DFT results

At the DFT-r2SCAN level, YBiO4 [I41/amd] shows a density of 6.425 g/cc, a mean nearest-neighbour (NN) spacing of 2.047 Å, a unit cell dimension a of 7.312 Å, a c-axis lattice parameter of 6.996 Å and an average of the 4 shortest interatomic distances from the Bi site of 1.998 Å.

At the PET-OMat-S (machine-learned potential) level, SiSn [Cm] (-1.5% biaxial strain in the (001) plane, other dimensions held) shows an E_strained − E_unstrained of 5.063 meV/atom and a mean in-plane stress (negative in compression) of -1.853 GPa.

At the r²SCAN+rVV10 level, Ga3N2As [R32] shows a modulus of rigidity (Hill average) of 17.06 GPa, an E_Hill of 44.97 GPa, a second-order elastic constant C11 of 187.5 GPa, a second-order elastic constant C12 of 69.76 GPa and a second-order elastic constant C13 of 10.71 GPa.

According to PET-MAD-S 1.6 (machine-learned potential), WAlS4 [C2/m] has a volume per atom of 19 Å^3/atom.

At the DFT-HSE06 level, BaSrPdAg3Ga4 [I212121] (+3% uniaxial strain along [001]) shows a volume per atom of 23 Å^3/atom.

At the DFT-HSE06 level, In3ZnSr [I4mm] shows an average DOS within approximately ±0.2 eV of the Fermi level of 0.231 states/eV per atom.

According to DFT-PBEsol, RhCu3 [I4/mmm] (+2.4% shear strain between [100] and [001]) has a theoretical bandgap energy of 0.0 eV.

At the DFT-HSE06 level, Mn4PbSe2Te3 [I-4m2] shows a largest local spin magnetic moment μ_spin of 4.553 μB.

According to HSEsol+SOC, Ir3P2 [P-4m2] has a theoretical bandgap energy of 0.0 eV.

At the DFT-r2SCAN level, CoFe3 [Immm] (+1.5% biaxial strain in the (010) plane) shows a volume per atom of 12 Å^3/atom.

At the DFT-PBEsol level, L10 FeNi (+2.25% shear strain between [001] and [110]) shows a mean nearest-neighbour (NN) spacing of 2.455 Å, a distance from nickel to the closest atom in its first coordination shell of 2.455 Å and a distance from Ni to its farthest first-shell neighbor of 2.511 Å.

At the DFT-PBEsol level, Ag8SbP2 [C2/m] (on the lattice of Pd8SbP2) shows an average DOS within approximately ±0.4 eV of the Fermi level of 0.247 states/eV per atom.

At the HSEsol level, In4GaP4Bi [R3m] shows a theoretical bandgap energy of 0.0 eV.

According to DFT-PBEsol, Sc3CoAl3Ge2 [P-62m] has a bulk modulus of 110 GPa.

According to DFT-r2SCAN, VNb2Si2C5 [P3m1] has a volume per atom of 12 Å^3/atom.

At the DFT-r2SCAN level, AlTa3 [P4/mmm] (on the lattice of V3Al) shows a mean nearest-neighbour (NN) spacing of 2.604 Å and a first-shell ⟨d⟩ at the Ta site of 2.641 Å.